Computed values

At the r2SCAN+rVV10 level, a free-standing (111) slab of polar orthorhombic (Pca21) HfO2 with 2 cation layers (polar axis [001], coverage of 4 H2O per 45 Å² on each face, with 1 H⁺ per 45 Å² shifted from the positive face to the negative face) (remark: not checked against measurements) shows a specific surface energy (mean of both faces, relative to the crystal and free H2O at 0 K) of -0.28 J/m2, a ΔE vs. bulk m-phase (P21/c) and free H2O at 0 K of -151.8 meV per cation, an energy of the uncleaved crystal above the bulk monoclinic phase (space group P21/c) of 44.8 meV per cation and an E_ads(H2O) per cell vs. the bare slab (negative = favourable) of -10.563 eV.
According to r2SCAN on r2SCAN+rVV10 geometries, a free-standing (100) film of 6 cation layers cut from non-polar orthorhombic (Pbcn) Hf0.5Zr0.5O2 (indexed on a 4.9 × 5.7 × 5.2 Å cell, Hf and Zr in alternate planes, at +3% biaxial strain, bare) (remark: not checked against measurements) has a specific surface energy (mean of both faces, relative to the equally strained crystal) of 1.76 J/m2, an E − E_bulk(monoclinic P21/c, unstrained) of 707.1 meV per cation, an energy of the corresponding bulk at the same strain with respect to unstrained monoclinic (P21/c) bulk of 130.6 meV per cation and a magnitude of the vacuum-level step across the film of 0.00 eV.
At the r2SCAN on r2SCAN+rVV10 geometries level, an M-phase (P21/c) ZrO2 (111) film with 5 layers of metal ions and vacuum on both sides (4 O replaced by NH on each surface per 49 Å² cell) (remark: not checked against measurements) shows a specific surface energy (mean of both faces, relative to the crystal and free NH3 and H2O at 0 K) of 2.84 J/m2, an excess energy over the bulk monoclinic (P21/c) polymorph and free NH3 and H2O molecules at 0 K of 874.6 meV per cation and a surface functionalization energy per O replaced by NH (from the bare film, reactant NH3, byproduct H2O, negative if downhill) of 1.153 eV.